DFT results

crystal; symmetry; system; method; result
cubic PbHfO3; Pm-3m; -; r2SCAN+rVV10; net spin moment 0.0 μB per atom
In24FeSi11S36; P1, #1; -; r2SCAN+rVV10; volume per atom 25 A^3/atom
(10-14)-oriented Sn6InTe8 surface; R-3, #148; -; r2SCAN+rVV10; surface energy per unit area 0.3 J m⁻²
CuGa5O8; F-43m; (111) surface; r2SCAN+rVV10; surface energy per unit area 1.3 J m⁻²